Computed values

HSEsol run on Y2ScAg in P4mm, on the lattice of Y2ScZn finished: DOS within ~0.2 eV of EF = 1.185 states/eV per atom, Fermi-surface average of vF = 2.730 10⁵ m/s
DFT-PBEsol run on A15 Mo3Sn finished: DOS within ~0.2 eV of EF = 0.597 states/eV per atom, G_VRH = 111.0 GPa, modulus of elasticity (Hill average) = 287.8 GPa, single-crystal elastic constant C11 = 426.9 GPa, single-crystal elastic constant C12 = 139.4 GPa, single-crystal elastic constant C44 = 93.30 GPa
DFT-r2SCAN run on CaAg3Zn2 in Cmmm finished: DOS within ~0.2 eV of EF = 0.419 states/eV per atom, unscreened plasma energy averaged over polarisation directions = 7.070 eV, ρ × λ (directional average) = 9.812 10⁻¹⁶ Ω m²
DFT-PBEsol run on Pt5Au in P-62m, #189 finished: DOS within ~0.2 eV of EF = 1.708 states/eV per atom, unscreened plasma energy averaged over polarisation directions = 5.681 eV, c-axis Drude plasma frequency = 5.147 eV, ρ × λ (directional average) = 5.759 10⁻¹⁶ Ω m², ab-plane ρ × λ = 5.502 10⁻¹⁶ Ω m², c-axis resistivity scaling figure of merit (ρ0λ) = 6.353 10⁻¹⁶ Ω m²
r2SCAN+rVV10 run on MgLuNi2P2 in P-3m1 finished: DOS within ~0.2 eV of EF = 0.373 states/eV per atom
DFT-r2SCAN run on Zr2TiIr2In3 in Amm2, #38 (remark: doubtful) finished: DOS within ~0.2 eV of EF = 0.292 states/eV per atom
DFT-PBEsol run on Ca2AlC4 in I4/mmm, #139 finished: DOS within ~0.2 eV of EF = 0.539 states/eV per atom
DFT-HSE06 run on ZrMo2N in P4/nmm, on the lattice of ZrNb2N finished: DOS within ~0.2 eV of EF = 0.334 states/eV per atom